B11 ZrAg (P4/nmm, #129), (001) surface, 6.5 Å thin film by r2SCAN -> work function 3.90 eV
CuO (P42/mmc), (101) surface, 5.1 Å film by PBEsol -> electronic density of states near the Fermi level (within about 0.2 eV) 0.695 states/eV per atom
LiRuGa2 (Fm-3m, #225), (110) surface, 4.3 Å thin film by optB88-vdW -> work function 4.01 eV
In5P2As3 (R3m, #160), (11-20) surface, 4.3 Å thin film by PBE -> conduction band minimum below the vacuum level 3.57 eV